First-principles data

Task: estimate the RPBE result for Ag diffusion along the Σ5(310)[001] STGB in fcc Rh (remark: the same calculation in r2SCAN missed its lab check).
Answer: energy of the substitutional Ag above the most stable state of Ag there 0.00 eV, energy of the pair of substitutional Ag and a vacancy on Rh sites above the most stable state of Ag there 1.01 eV and energy of the Ag interstitial or interstitialcy above the most stable state of Ag there 0.92 eV

Task: estimate the DFT-PBEsol result for Ag diffusion along the fcc Cu Σ3[1-10](111) STGB (remark: the same calculation in r2SCAN missed its lab check).
Answer: energy of the substitutional Ag above the most stable state of Ag there 0.00 eV and energy of the pair of substitutional Ag and a vacancy on Cu sites above the most stable state of Ag there 1.11 eV